Calculated properties

* anatase TiO2 supercell of 16 formula units with 2 La and 1 W substituting for Ti, most stable configuration found, cell and ions fully relaxed, P1 symmetry, ideal anatase axes (a ≤ b), single-domain response at fixed strain, T = 0 K: DFT (PBEsol) (remark: the same calculation in r2SCAN+rVV10 missed its lab check; the cell is polar, so this may be a frozen ferroelectric's response) lowest principal static permittivity 24.6, middle principal static permittivity 47.4, highest principal static permittivity 60.7
* perovskite polymorph of KTaO3, (111) film, in-plane biaxial strain of +2%, s.g. Cm, pseudocubic lattice vectors a ≤ b ≤ c, one domain, T = 0 K, at fixed strain: r2SCAN+rVV10 with PBEsol's Born charges and ε∞ (remark: this method missed its lab check; functionals disagree over twofold along one direction; functionals disagree on how polar it is; the cell is polar, so this may be a frozen ferroelectric's response; the soft mode is very sensitive to the pseudopotentials) lowest principal static permittivity 103, middle principal static permittivity 158, highest principal static permittivity 325
* Ruddlesden-Popper Sr4Ti3O10 supercell (2 f.u.) containing 1 La on the Sr sublattice and 1 Sc on the Ti sublattice, most stable ordering found, relaxed to zero stress, space group P1, a ≤ b in the undistorted Ruddlesden-Popper cell, single domain at 0 K, clamped lattice: r2SCAN+rVV10 with PBEsol's Born charges and ε∞ (remark: this method missed its lab check; the Ruddlesden-Popper cell can't hold tilts that may lower it; the cell is polar, so this may be a frozen ferroelectric's response) lowest principal static permittivity 30.2, middle principal static permittivity 105, highest principal static permittivity 136
* BaTiO3 perovskite, 2 K_Ba + 1 V_O per 8 f.u., lowest-energy configuration found, relaxed at zero stress, space group Cm, pseudocubic axes a ≤ b ≤ c, single domain, clamped, 0 K: r2SCAN+rVV10 with PBEsol's Born charges and ε∞ (remark: this method missed its lab check; the cell is polar, so this may be a frozen ferroelectric's response) lowest principal static permittivity 20.9, middle principal static permittivity 43.9, highest principal static permittivity 60.7